1. La$_4$CuO$_7$ (lanthanum copper oxide) (C2/m): PBEsol+DMFT largest long-lived d-shell local moment in the paramagnetic state 0.102 Bohr magnetons, largest equal-time local magnetic moment of any d shell 0.747 Bohr magnetons
2. Cs2KI3 (P-3m1), (11-20) surface, 10.5 Å film: HSE12 calculated E$_{gap}$ 4.7 eV
3. Y$_4$TeS$_4$ (P$\bar{1}$): r²SCAN mean atomic volume 26 A^3/atom
4. BaSO4 (Pnma), neutral O vacancy (site 2 of 3), 48-atom cell, from the pure elements: r²SCAN defect formation enthalpy ΔH$_f$ 3.1 eV
5. Sc$_2$TiSnN (scandium titanium tin nitride) (P4/mmm): r²SCAN electronic density of states near the Fermi level (within about 0.4 eV) 0.786 states/eV per atom
6. (110) chalcopyrite BeGeN$_2$ surface, 4.4 Å film: DFT-LDA (remark: doubtful: it includes the strain energy of another functional's geometry) surface formation energy 2.8 J/m^2
7. intermetallic LaRuIn$_4$, (001) slab, about 15 Å thick (on the ordered crystal's own axes): vdW-DF-cx (remark: doubtful: the average over energy may be far from the value at the Fermi level itself, and can even change the other way) electronic density of states near the Fermi level (within about 0.2 eV) 0.532 states/eV per atom
8. intermetallic Ba$_4$Rh$_2$AuZn (P$\bar{6}$m2), neutral Au vacancy (V$_{\mathrm{Au}}$), 32-atom cell: HSE12s electronic density of states near the Fermi level (within about 0.4 eV) 0.627 states/eV per atom
9. La$_2$Al$_2$Ge (lanthanum aluminum germanide) (Cmcm): HSE electronic density of states near the Fermi level (within about 0.2 eV) 0.610 states/eV per atom
10. Ti$_2$PS$_2$ (R$\bar{3}$m), freestanding sheet, 1 layer: HSE06+D3(BJ) calculated E$_{gap}$ 0.0 eV
11. ilmenite-type ZnGeO3 (R-3): GGA-PBEsol heat of formation -1.7 eV/atom
12. PdCu (R-3m): HSE electronic density of states near the Fermi level (within about 0.4 eV) 0.304 states/eV per atom
13. Al2B4N5As (R3), Ge substituting for Al (site 2 of 2), 1 in 8: optPBE-vdW (remark: doubtful: it includes the strain energy of another functional's geometry) substitution energy E$_{sub}$ 5.1 eV
14. (001) AgAsS surface (Pnma), 8.9 Å film: GGA-PBEsol work function φ 4.7 eV
15. K$_2$CaBr$_4$ (potassium calcium bromide), (100) slab, about 12 Å thick (on the ordered crystal's own axes), with Cl for the outermost Br: GGA-PBEsol ionization energy 6.0 eV
16. Cd5ZnS4Se2 (Cm): HSE12 calculated maximum gap around the Fermi energy 2.291 eV, calculated HOMO-LUMO gap 2.291 eV